First-principles data

Cd3Zn2Se2Te3 (space group Imm2) was studied in Stillinger-Weber (force field), where its Voigt–Reuss–Hill shear modulus equals 21.99 GPa, its E<sub>VRH</sub> equals 57.57 GPa, its Poisson's ratio (Voigt–Reuss–Hill average) equals 0.309, its longitudinal sound velocity v<sub>l</sub> (polycrystalline) equals 3.717 km s⁻¹, its aggregate shear-wave velocity V<sub>S</sub> equals 1.954 km s⁻¹ and its elastic-constant Debye temperature T<sub>D</sub> equals 211.6 K.
trigonal Zr<sub>3</sub>TaW<sub>8</sub> (space group P3m1) was studied in PET-OMat-S (machine-learned potential), where its Voigt–Reuss–Hill shear modulus equals 72.91 GPa, its E<sub>VRH</sub> equals 195.9 GPa, its frequency of the highest optical mode at Γ in the computed cell equals 260.5 cm-1, its mixing energy relative to TaW<sub>2</sub> and ZrW<sub>2</sub> in the P63/mmc structure equals -1.557 meV atom⁻¹, its Poisson's ratio (Voigt–Reuss–Hill average) equals 0.344 and its longitudinal sound velocity v<sub>l</sub> (polycrystalline) equals 4.601 km s⁻¹.
Within SevenNet-0 (machine-learned potential), tetragonal Ni<sub>4</sub>Cu<sub>3</sub>Al (space group I4/mmm) is found to have a Voigt–Reuss–Hill shear modulus of 56.04 GPa, an E<sub>VRH</sub> of 152.3 GPa, an elastic modulus C<sub>11</sub> of 248.1 GPa, an elastic modulus C<sub>12</sub> of 135.7 GPa, an elastic modulus C<sub>13</sub> of 165.2 GPa and an elastic modulus C<sub>33</sub> of 195.1 GPa.
Within PET-OMat-S (machine-learned potential), orthorhombic PtNi<sub>2</sub>B (space group Cmcm) is found to have a Voigt–Reuss–Hill shear modulus of 57.30 GPa, an E<sub>VRH</sub> of 158.2 GPa, a Poisson's ratio (Voigt–Reuss–Hill average) of 0.381, a longitudinal sound velocity v<sub>l</sub> (polycrystalline) of 4.866 km s⁻¹, an aggregate shear-wave velocity V<sub>S</sub> of 2.137 km s⁻¹ and an elastic-constant Debye temperature T<sub>D</sub> of 326.0 K.
orthorhombic Pu<sub>2</sub>Pt (space group Pnma) was studied in MACE-MPA-0 (machine-learned potential), where its Voigt–Reuss–Hill shear modulus equals 9.63 GPa, its E<sub>VRH</sub> equals 27.66 GPa, its Poisson's ratio (Voigt–Reuss–Hill average) equals 0.436, its longitudinal sound velocity v<sub>l</sub> (polycrystalline) equals 2.360 km s⁻¹, its aggregate shear-wave velocity V<sub>S</sub> equals 0.793 km s⁻¹ and its elastic-constant Debye temperature T<sub>D</sub> equals 92.21 K.
Within PET-MAD-S 1.6+D3(BJ) (machine-learned potential), monoclinic ordered ZnSiP<sub>0.5</sub>SbAs<sub>0.5</sub> (space group C2) is found to have a Voigt–Reuss–Hill shear modulus of 38.64 GPa, an E<sub>VRH</sub> of 96.87 GPa, a frequency of the highest optical mode at Γ in the computed cell of 426.6 cm-1, a mixing energy relative to Zn<sub>2</sub>Si<sub>2</sub>PAs<sub>3</sub> and Zn<sub>2</sub>Si<sub>2</sub>PSb<sub>3</sub> in the C2 structure of 31.87 meV atom⁻¹, a Poisson's ratio (Voigt–Reuss–Hill average) of 0.254 and a longitudinal sound velocity v<sub>l</sub> (polycrystalline) of 4.943 km s⁻¹.
Within PET-OMat-S (machine-learned potential), monoclinic Zr<sub>2</sub>PtGeSi (space group C2/m) is found to have a Voigt–Reuss–Hill shear modulus of 66.36 GPa, an E<sub>VRH</sub> of 173.6 GPa, a frequency of the highest optical mode at Γ in the computed cell of 380.6 cm-1, a Poisson's ratio (Voigt–Reuss–Hill average) of 0.308, a longitudinal sound velocity v<sub>l</sub> (polycrystalline) of 5.162 km s⁻¹ and an aggregate shear-wave velocity V<sub>S</sub> of 2.719 km s⁻¹.
Within PET-OMat-S (machine-learned potential), tetragonal ordered Zr<sub>0.5</sub>Ti<sub>1.5</sub>CuAu<sub>3</sub> (space group I4mm) is found to have a Voigt–Reuss–Hill shear modulus of 41.57 GPa, an E<sub>VRH</sub> of 113.7 GPa, a frequency of the highest optical mode at Γ in the computed cell of 238.2 cm-1, a mixing energy relative to Zr<sub>2</sub>CuAu<sub>3</sub> and Ti<sub>2</sub>CuAu<sub>3</sub> in the P4mm structure of 10.99 meV atom⁻¹, a Poisson's ratio (Voigt–Reuss–Hill average) of 0.367 and a longitudinal sound velocity v<sub>l</sub> (polycrystalline) of 3.948 km s⁻¹.
MgIn8 (space group I4/mmm) was studied in PET-OMAD-S (machine-learned potential) (remark: doubtful: it relaxed to a cell whose proportions differ from the given one's by over 8%), where its Voigt–Reuss–Hill shear modulus equals 6.27 GPa, its E<sub>VRH</sub> equals 17.92 GPa, its elastic modulus C<sub>11</sub> equals 52.84 GPa, its elastic modulus C<sub>12</sub> equals 32.08 GPa, its elastic modulus C<sub>13</sub> equals 39.87 GPa and its elastic modulus C<sub>33</sub> equals 44.30 GPa.
Within Stillinger-Weber (force field), monoclinic ordered CdTe<sub>0.125</sub>Se<sub>0.5</sub>S<sub>0.375</sub> (space group Cm) is found to have a Voigt–Reuss–Hill shear modulus of 32.49 GPa, an E<sub>VRH</sub> of 81.37 GPa, a frequency of the highest optical mode at Γ in the computed cell of 354.8 cm-1, a mixing energy relative to Cd<sub>2</sub>SeS and Cd<sub>2</sub>TeSe in the Pmc21 structure of 12.81 meV atom⁻¹, a Poisson's ratio (Voigt–Reuss–Hill average) of 0.252 and a longitudinal sound velocity v<sub>l</sub> (polycrystalline) of 4.234 km s⁻¹.
Within r2SCAN, tetragonal ordered SrCaSi<sub>0.75</sub>Ge<sub>0.25</sub> (space group I4mm) (remark: doubtful: the differences between the cells may be largely numerical noise or rounding) is found to have a Voigt–Reuss–Hill shear modulus of 20.45 GPa and an E<sub>VRH</sub> of 51.19 GPa.
Within SevenNet-l3i5 (machine-learned potential), KRbSe2O8F2 (space group P1) is found to have a Voigt–Reuss–Hill shear modulus of 5.38 GPa, an E<sub>VRH</sub> of 13.89 GPa, a frequency of the highest optical mode at Γ in the computed cell of 909.2 cm-1, a mixing energy relative to RbSeO<sub>4</sub>F and KSeO<sub>4</sub>F in the P-1 structure of 1.588 meV atom⁻¹, a Poisson's ratio (Voigt–Reuss–Hill average) of 0.291 and a longitudinal sound velocity v<sub>l</sub> (polycrystalline) of 2.470 km s⁻¹.
rhombohedral CsTlCl<sub>2</sub> (space group R3m) was studied in PET-OMat-S (machine-learned potential), where its Voigt–Reuss–Hill shear modulus equals 6.07 GPa, its E<sub>VRH</sub> equals 16.08 GPa, its elastic modulus C<sub>11</sub> equals 21.80 GPa, its elastic modulus C<sub>12</sub> equals 12.56 GPa, its elastic modulus C<sub>13</sub> equals 10.71 GPa and its elastic modulus C<sub>33</sub> equals 26.43 GPa.
TiVC (space group I-4m2) was studied in MACE-MPA-0 (machine-learned potential), where its Voigt–Reuss–Hill shear modulus equals 66.67 GPa, its E<sub>VRH</sub> equals 176.6 GPa, its elastic modulus C<sub>11</sub> equals 360.5 GPa, its elastic modulus C<sub>12</sub> equals 129.3 GPa, its elastic modulus C<sub>13</sub> equals 125.2 GPa and its elastic modulus C<sub>33</sub> equals 161.2 GPa.
Within PET-MAD-S 1.6 (machine-learned potential), tetragonal Ta<sub>3</sub>W<sub>4</sub> (space group I4/mmm) is found to have a Voigt–Reuss–Hill shear modulus of 88.96 GPa, an E<sub>VRH</sub> of 230.7 GPa, an elastic modulus C<sub>11</sub> of 306.8 GPa, an elastic modulus C<sub>12</sub> of 129.6 GPa, an elastic modulus C<sub>13</sub> of 139.7 GPa and an elastic modulus C<sub>33</sub> of 271.8 GPa.
monoclinic Ga<sub>3</sub>PAs<sub>2</sub> (space group C2/m) was studied in SevenNet-l3i5 (machine-learned potential), where its Voigt–Reuss–Hill shear modulus equals 27.80 GPa, its E<sub>VRH</sub> equals 74.15 GPa, its Poisson's ratio (Voigt–Reuss–Hill average) equals 0.334, its longitudinal sound velocity v<sub>l</sub> (polycrystalline) equals 4.383 km s⁻¹, its aggregate shear-wave velocity V<sub>S</sub> equals 2.190 km s⁻¹ and its elastic-constant Debye temperature T<sub>D</sub> equals 276.0 K.
Within SevenNet-0 (machine-learned potential), K2B4BiPO12 (space group P-1) is found to have a Voigt–Reuss–Hill shear modulus of 33.10 GPa, an E<sub>VRH</sub> of 82.07 GPa, a frequency of the highest optical mode at Γ in the computed cell of 1314 cm-1, a mixing energy relative to KB<sub>2</sub>BiO<sub>6</sub> and KB<sub>2</sub>PO<sub>6</sub> in the R-3 structure of 12.38 meV atom⁻¹, a Poisson's ratio (Voigt–Reuss–Hill average) of 0.240 and a longitudinal sound velocity v<sub>l</sub> (polycrystalline) of 5.101 km s⁻¹.
tetragonal LaRhSn<sub>3</sub> (space group I4mm) was studied in PET-MAD-S 1.6 (machine-learned potential), where its Voigt–Reuss–Hill shear modulus equals 21.23 GPa, its E<sub>VRH</sub> equals 57.97 GPa, its elastic modulus C<sub>11</sub> equals 102.0 GPa, its elastic modulus C<sub>12</sub> equals 54.43 GPa, its elastic modulus C<sub>13</sub> equals 55.99 GPa and its elastic modulus C<sub>33</sub> equals 109.7 GPa.
monoclinic Ti<sub>2</sub>CPb (space group C2/m) was studied in PET-MAD-S 1.6 (machine-learned potential), where its Voigt–Reuss–Hill shear modulus equals 74.45 GPa, its E<sub>VRH</sub> equals 185.3 GPa, its Poisson's ratio (Voigt–Reuss–Hill average) equals 0.244, its longitudinal sound velocity v<sub>l</sub> (polycrystalline) equals 5.149 km s⁻¹, its aggregate shear-wave velocity V<sub>S</sub> equals 2.994 km s⁻¹ and its elastic-constant Debye temperature T<sub>D</sub> equals 394.6 K.
tetragonal Mg<sub>4</sub>GaSn (space group P4/mmm) was studied in SevenNet-l3i5 (machine-learned potential), where its Voigt–Reuss–Hill shear modulus equals 15.59 GPa, its E<sub>VRH</sub> equals 41.89 GPa, its elastic modulus C<sub>11</sub> equals 66.88 GPa, its elastic modulus C<sub>12</sub> equals 27.94 GPa, its elastic modulus C<sub>13</sub> equals 36.87 GPa and its elastic modulus C<sub>33</sub> equals 64.19 GPa.
Within PET-OMat-S (machine-learned potential), tetragonal Ir<sub>12</sub>Co<sub>2</sub>Ni (space group I4/m) is found to have a Voigt–Reuss–Hill shear modulus of 177.8 GPa, an E<sub>VRH</sub> of 444.2 GPa, an elastic modulus C<sub>11</sub> of 501.6 GPa, an elastic modulus C<sub>12</sub> of 186.7 GPa, an elastic modulus C<sub>13</sub> of 204.1 GPa and an elastic modulus C<sub>33</sub> of 464.0 GPa.
Within PET-MAD-S 1.6 (machine-learned potential), monoclinic ordered Hf<sub>0.5</sub>Zr<sub>0.5</sub>Ta<sub>2</sub>MoC<sub>3</sub> (space group Pm) is found to have a Voigt–Reuss–Hill shear modulus of 131.5 GPa, an E<sub>VRH</sub> of 335.6 GPa, a frequency of the highest optical mode at Γ in the computed cell of 683.1 cm-1, a mixing energy relative to HfTa<sub>2</sub>MoC<sub>3</sub> and ZrTa<sub>2</sub>MoC<sub>3</sub> in the R3m structure of -0.130 meV atom⁻¹, a Poisson's ratio (Voigt–Reuss–Hill average) of 0.276 and a longitudinal sound velocity v<sub>l</sub> (polycrystalline) of 5.936 km s⁻¹.
triclinic ordered CdAs<sub>1.75</sub>P<sub>0.25</sub> (space group P1) was studied in SevenNet-l3i5 (machine-learned potential), where its Voigt–Reuss–Hill shear modulus equals 12.24 GPa, its E<sub>VRH</sub> equals 33.68 GPa, its frequency of the highest optical mode at Γ in the computed cell equals 310.0 cm-1, its mixing energy relative to CdP<sub>2</sub> and CdAs<sub>2</sub> in the Pna21 structure equals 8.725 meV atom⁻¹, its Poisson's ratio (Voigt–Reuss–Hill average) equals 0.376 and its longitudinal sound velocity v<sub>l</sub> (polycrystalline) equals 3.535 km s⁻¹.
monoclinic LaCuO<sub>3</sub> (space group P2<sub>1</sub>/c) was studied in SevenNet-0 (machine-learned potential), where its Voigt–Reuss–Hill shear modulus equals 24.59 GPa, its E<sub>VRH</sub> equals 61.89 GPa, its Poisson's ratio (Voigt–Reuss–Hill average) equals 0.258, its longitudinal sound velocity v<sub>l</sub> (polycrystalline) equals 3.732 km s⁻¹, its aggregate shear-wave velocity V<sub>S</sub> equals 2.131 km s⁻¹ and its elastic-constant Debye temperature T<sub>D</sub> equals 283.6 K.